An ordered monolayer of the carboxylic acid C12H24O2 (R-COOH → RCOO* + ½ H2, R = undecyl) on clean Cu(111) (coverage 4.55 molecules nm⁻², 1 per surface cell) was studied in r2SCAN+rVV10 on rev-vdW-DF2 geometries (remark: this kind of calculation missed its lab check; such changes were mostly too negative), where its coating-induced work function change equals -1.12 eV.
An ordered monolayer of the thiol C11H24S (R-SH → RS* + H*, R = undecyl, H* on a surface anion) on pristine (0001) face of the α polymorph of Al₂O₃ (coverage 5.11 molecules nm⁻², 1 per surface cell) was studied in optB88-vdW on rev-vdW-DF2 geometries (remark: this kind of calculation missed its lab check; such changes were mostly too negative), where its surface-dipole contribution to the work function change on coating (vacuum-level step, no band bending) equals 0.53 eV.
Within optB88-vdW on rev-vdW-DF2 geometries, an ordered monolayer of the alcohol C10H5F17O (R-OH → RO* + H*, R = 1H,1H,2H,2H-perfluorodecyl, H* on a surface anion) on bare monoclinic HfO2(-111) (2.29 molecules per nm², 1 per cell) (remark: this kind of calculation missed its lab check; such changes were mostly too negative) is found to have a surface-dipole contribution to the work function change on coating (vacuum-level step, no band bending) of -1.22 eV.